First-principles data

monoclinic CoNi<sub>3</sub>Si<sub>8</sub> in C2/m, No. 12, +2% uniaxial strain along [010]; PW91; density of states within about 0.4 eV of the Fermi energy: 0.192 states/eV per atom
monoclinic MnVO<sub>4</sub> in P2<sub>1</sub>/c, No. 14, +2.4% biaxial strain in the (010) plane; WC; density of states within about 0.4 eV of the Fermi energy: 0.327 states/eV per atom; spin polarization near E<sub>F</sub>: 69.80 %; maximum spin magnetic moment on a single atom: 3.046 μB
rhombohedral Au<sub>4</sub>In<sub>7</sub>Sb in R3m, No. 160; PBE; density of states within about 0.4 eV of the Fermi energy: 0.364 states/eV per atom
Ti3W9Al4 in C2, +1.6% biaxial strain in the (001) plane; PBEsol; density of states within about 0.4 eV of the Fermi energy: 0.730 states/eV per atom
hexagonal V<sub>10</sub>Sn<sub>3</sub>Si<sub>3</sub> in P-62m, No. 189, on the lattice of V10Ge3Si3; PBE; density of states within about 0.4 eV of the Fermi energy: 0.788 states/eV per atom
cubic Hf<sub>3</sub>NbO<sub>8</sub> in Pm-3m, No. 221, at 1.5 GPa; PBEsol (remark: doubtful: the average over energy may be far from the value at the Fermi level itself, and can even change the other way); density of states within about 0.4 eV of the Fermi energy: 0.326 states/eV per atom
Ga6N3AsP2 in P31m; LAK; density of states within about 0.4 eV of the Fermi energy: 0.060 states/eV per atom
rhombohedral Ga<sub>7</sub>NSb<sub>6</sub> in R3m, No. 160; r2SCAN; density of states within about 0.4 eV of the Fermi energy: 0.111 states/eV per atom
monoclinic WMoSeTe<sub>3</sub> in Pm, No. 6, +2% biaxial strain in the (001) plane, other dimensions held; PBE+D3(BJ); density of states within about 0.4 eV of the Fermi energy: 0.350 states/eV per atom; energy relative to the unstrained structure: 10.72 meV per atom; ⟨σ<sub>∥</sub>⟩ (tension positive): 3.611 GPa
monoclinic TiMo<sub>2</sub>NiGe<sub>8</sub> in Pm, No. 6; SCAN; density of states within about 0.4 eV of the Fermi energy: 0.344 states/eV per atom
monoclinic Li<sub>2</sub>TaO<sub>2</sub> in C2/m, No. 12; PBEsol; density of states within about 0.4 eV of the Fermi energy: 0.171 states/eV per atom
tetragonal ReWMo<sub>2</sub>O<sub>12</sub> in I4mm, No. 107, -1.2% uniaxial strain along [001]; PBEsol; density of states within about 0.4 eV of the Fermi energy: 0.135 states/eV per atom; stress along the uniaxial loading direction (positive for tension): -2.828 GPa
monoclinic Mn<sub>2</sub>NCl in Pm, No. 6; PBEsol; density of states within about 0.4 eV of the Fermi energy: 0.523 states/eV per atom
In6N5P in P3m1, +1.6% biaxial strain in the (0001) plane; r2SCAN; density of states within about 0.4 eV of the Fermi energy: 0.053 states/eV per atom; energy relative to the unstrained structure: 5.650 meV per atom; ⟨σ<sub>∥</sub>⟩ (tension positive): 3.313 GPa
hexagonal Mg<sub>5</sub>Co<sub>9</sub>As<sub>7</sub> in P-6, No. 174, on the lattice of Mg5Co9P7; r2SCAN; density of states within about 0.4 eV of the Fermi energy: 0.601 states/eV per atom
monoclinic WMo<sub>2</sub>N<sub>3</sub> in C2/m, No. 12; r2SCAN; density of states within about 0.4 eV of the Fermi energy: 0.445 states/eV per atom
tetragonal ZrTi<sub>3</sub>Se<sub>8</sub> in P-4m2, No. 115, +2% biaxial strain in the (100) plane; PBEsol; density of states within about 0.4 eV of the Fermi energy: 0.411 states/eV per atom; energy relative to the unstrained structure: 6.034 meV per atom; ⟨σ<sub>∥</sub>⟩ (tension positive): 2.115 GPa
W2NbMoGe2Si6 in Pm, +1% biaxial strain in the (001) plane; r2SCAN+rVV10; density of states within about 0.4 eV of the Fermi energy: 0.218 states/eV per atom
orthorhombic TiNiSi in Pnma, No. 62, +2% biaxial strain in the (001) plane; PBEsol; density of states within about 0.4 eV of the Fermi energy: 0.572 states/eV per atom; energy relative to the unstrained structure: 10.56 meV per atom; ⟨σ<sub>∥</sub>⟩ (tension positive): 6.390 GPa
tetragonal AgTlBi<sub>2</sub>O<sub>7</sub> in I-4m2, No. 119, at 2.5 GPa; AM05; density of states within about 0.4 eV of the Fermi energy: 0.272 states/eV per atom
orthorhombic HfTaCN in Pmm2, No. 25; PBE; density of states within about 0.4 eV of the Fermi energy: 0.614 states/eV per atom
monoclinic ZrTi<sub>3</sub>Ge<sub>4</sub>Si<sub>4</sub> in C2, No. 5, -1% uniaxial strain along [001]; PBEsol; density of states within about 0.4 eV of the Fermi energy: 0.351 states/eV per atom; energy relative to the unstrained structure: 1.594 meV per atom; stress along the uniaxial loading direction (positive for tension): -3.334 GPa
orthorhombic TiTaAl<sub>4</sub> in Imma, No. 74, +0.8% biaxial strain in the (100) plane; PBEsol; density of states within about 0.4 eV of the Fermi energy: 0.478 states/eV per atom; energy relative to the unstrained structure: 1.441 meV per atom; ⟨σ<sub>∥</sub>⟩ (tension positive): 1.884 GPa
tetragonal NaEuZn<sub>2</sub> in P4/mmm, No. 123; WC; density of states within about 0.4 eV of the Fermi energy: 1.065 states/eV per atom; maximum spin magnetic moment on a single atom: 6.750 μB